With MACE-MPA-0+D3(BJ) (machine-learned potential), we obtain for Mo₂WS₃Se₃ [No. 8] a formation energy of -0.8 eV per atom.